First-principles data

r2SCAN gives SrCu2F6 [C2/m] a V/N of 14.5 Å³ per atom. r2SCAN predicts that YbZnCl5 [P-1] has a density ρ of 3.12 g/cm3 and an atomization energy per atom of 3.33 eV atom⁻¹. r2SCAN+U predicts that ZrVO3 [R-3] has a net spin moment of 0.00 μB/atom. r2SCAN gives the (10-12) facet of ZrTi2C3 [P-3m1] an E_vac − E_F of 4.35 eV. r2SCAN+rVV10 gives TiP2 [P4/nmm] a net spin moment of 0.00 μB/atom. PBEsol predicts that the (100) facet of Li2Pd2H [Cmce] has a surface energy γ of 1.16 J m⁻². HSE06 predicts that Na2HgZrO4 [P2/c] has a calculated lowest direct bandgap of 3.36 eV and a density ρ of 6.26 g/cm3. r2SCAN+rVV10 gives GeSb2Se6 [P21/m] a V/N of 26.9 Å³ per atom. r2SCAN+rVV10 gives Zn2InCrS5 [Pc] a calculated lowest direct bandgap of 1.63 eV. r2SCAN+rVV10 gives FeHfNS2 [P-1] a net spin moment of 0.00 μB/atom. r2SCAN predicts that HfO [P-62m] has a density ρ of 12.98 g/cm3, an atomization energy per atom of 7.39 eV atom⁻¹ and an electronic density of states at the Fermi level N(E_F) of 0.009 per eV per atom. DFT (HSE06) predicts that MnF3 [C2/c] (start: HSE06) has a HSE06 starting-point band gap for G0W0 of 2.55 eV. r2SCAN gives Sr3Tm2Si5 [P2_1/m] a density ρ of 4.92 g/cm3 and an electronic density of states at the Fermi level N(E_F) of 0.363 per eV per atom. r2SCAN gives BeSiN2 [P3m1] a modulus of elasticity in shear of 102 GPa and an elastic modulus of 272 GPa. r2SCAN predicts that the (21-30) facet of Nb2Mn3Si [P6_3/mmc] has an E_vac − E_F of 3.91 eV. r2SCAN+U gives CuAuCrO5 [Cmc21] a density ρ of 5.44 g/cm3 and an E_hull (compound itself excluded from the hull) of 155 meV/atom.